Calculated properties

- O2V (space group Pca21), bands: r2scan, kelvin: 600: r2SCAN+DMFT on the frontier bands at 600 K, paramagnetic lasting local moment by DMFT on the frontier bands 1 μB
- Cr2O7Tm2 (space group I41/a), bands: r2scan, kelvin: 600: r2SCAN+DMFT on the frontier bands at 600 K, paramagnetic (remark: 4f moments left out) lasting local moment by DMFT on the frontier bands 2 μB
- Ca2CrO6Ti (space group P21/c), bands: r2scan, kelvin: 600: r2SCAN+DMFT on the frontier bands at 600 K, paramagnetic lasting local moment by DMFT on the frontier bands 2 μB
- V2O3 (space group C2/c), bands: r2scan, kelvin: 600: r2SCAN+DMFT on the frontier bands at 600 K, paramagnetic lasting local moment by DMFT on the frontier bands 1.9 μB
- CrO6Sr2Ti (space group Fm-3m), bands: r2scan, kelvin: 600: r2SCAN+DMFT on the frontier bands at 600 K, paramagnetic lasting local moment by DMFT on the frontier bands 2 μB